{"formula": "V lattice-matched in-plane to an Ta(110) substrate", "xc": "PBEsol", "remark": "the same calculation in r2SCAN+rVV10 missed its lab check on wetting; the program warned about an electronic state", "binding energy per atom of the first monolayer against free atoms (positive if bound) [eV]": 5.72}
{"formula": "V lattice-matched in-plane to an Pd(111) substrate", "xc": "rev-vdW-DF2", "remark": "the same calculation in r2SCAN+rVV10 missed its lab check on wetting; the program warned about an electronic state", "binding energy per atom of the first monolayer against free atoms (positive if bound) [eV]": 5.23}